Formula; Space group; Method; ΔE_mix vs. Pm-3n Mo₃Pt and Pm-3n Nb₃Pt [meV/atom]
rhombohedral Nb₃Mo₃Pt₂; No. 155; DFT-r2SCAN; -18.84